According to r²SCAN with HSE06 band edges, a TiGe₂ contact to CdSe (0001̄) (remark: this method failed a lab check: a barrier's change between two contacts on one III–V crystal; this method failed a lab check: a barrier's change between two nitrides or other such compounds on Si or Ge) has a Schottky barrier to the conduction band of 0.31 eV and a Schottky barrier to the valence band of 1.10 eV.

According to r²SCAN+rVV10 with HSE06 band edges, the hexagonal MnSb (101̄0)/orthorhombic Sr₂Ta₂O₇ (010) interface (remark: this method failed a lab check: a barrier's change between two metals on one substrate) has a Schottky barrier to the conduction band of 1.43 eV and a Schottky barrier to the valence band of 2.92 eV.